DFT results

crystal; symmetry; system; method; remark; E_f [eV/atom]; experiment
monoclinic MoInO4; P2_1/c; -; DFT (PBEsol); -; -1.79; -
tetragonal BaSr2CaMg4Co4Ga8; I4/mmm; -; MACE-MPA-0 (machine-learned potential); -; -0.27; -
orthorhombic Sc6Zn5Si; Cmmm; -; r²SCAN+D3(BJ); -; -0.49; -
hexagonal FeZn2Ga6; P-62m; -; MS-B86bl; doubtful: it includes the strain energy of another functional's geometry; 0.03; -
Y3Sc3P2As3Sb; Cm; -; DFT (PBEsol); -; -1.42; -
ScIn3Zn2N2; Amm2; -; DFT (PBEsol); -; -0.18; -
Hf6GaSb2; P-62m; -; r²SCAN+D3(BJ)-ATM; -; -0.59; -
tetragonal MgZr2Mo; P4/mmm; -; r2SCAN meta-GGA; -; -0.02; -
monoclinic Zr2TaNbSe4Te4; C2/m; -; optB88-vdW; doubtful: it includes the strain energy of another functional's geometry; -0.93; -
orthorhombic Ag2In4AsPTe4; C222; -; PET-OMAD-S (machine-learned potential); -; -0.19; -
orthorhombic Ti2Zn5Si; Pbam; -; DFT (PBEsol); -; -0.35; -
orthorhombic perovskite MgTiO3; -; -; rSCAN; doubtful: it includes the strain energy of another functional's geometry; -3.23; MgTiO3 (geikelite, R-3): formation enthalpy -1572.8 kJ/mol, or -3.2602 eV/atom (298.15 K)
rhombohedral Cd2Zn3S3Se2; R3m; -; PET-MAD-S 1.6 (machine-learned potential); -; -0.86; -
Ta2NbGe2; P4/mbm; -; vdW-DF2; -; -0.05; -
TaNb2; Cmmm; -; SCAN+rVV10; doubtful: it includes the strain energy of another functional's geometry; 0.00; -
orthorhombic Pd2Cu7Sn3; Imm2; -; BEEF-vdW; doubtful: it includes the strain energy of another functional's geometry; -0.08; -
TiPd8; I4/mmm; -; MACE-MPA-0 (machine-learned potential); -; -0.34; -
hexagonal Pt3In; P6_3/mmc; -; HSE06 hybrid DFT; doubtful: it includes the strain energy of another functional's geometry; -0.47; -
tetragonal ZrMoN; P4/nmm; -; HSE06 hybrid DFT; doubtful: it includes the strain energy of another functional's geometry; -1.22; -
rhombohedral Li2OsCl6; R-3; -; r²SCAN+rVV10; -; -1.32; -
rhombohedral Sb2SSe2; R-3m; free-standing 2D crystal, 1 monolayer; rev-vdW-DF2; -; -0.25; -
La4AgZn2Al; R-3m; -; HSE06 hybrid DFT; doubtful: it includes the strain energy of another functional's geometry; -0.34; -
trigonal BaZn2Sb2; P-3m1; -; DFT-LDA; doubtful: it includes the strain energy of another functional's geometry; -0.48; -
rhombohedral Sn2HfSiO6; R3; free-standing 2D crystal, 1 monolayer; r²SCAN+rVV10; -; -2.45; -
orthorhombic Ag3GaAl2; Pmmn; -; r2SCAN meta-GGA; -; -0.02; -
hexagonal Hf3Ir2RhAl3; P-62m; -; r2SCAN meta-GGA; -; -0.98; -
tetragonal IrPt8; I4/mmm; -; r2SCAN meta-GGA; -; 0.04; -
cubic YRhZn4; F-43m; -; SOGGA; -; -0.48; -
rhombohedral Ga4BAs3Sb2; R3m; -; DFT (PBEsol); -; -0.07; -
SrZnOTe; P63mc; -; r²SCAN+D4; -; -1.84; -
monoclinic CuAg3Bi2O6; Pc; -; AM05; doubtful: it includes the strain energy of another functional's geometry; -0.54; -
trigonal Cs2PbCl6; P-3m1; -; SevenNet-l3i5 (machine-learned potential); doubtful: it relaxed to a cell whose proportions differ from the given one's by over 8%; -1.37; -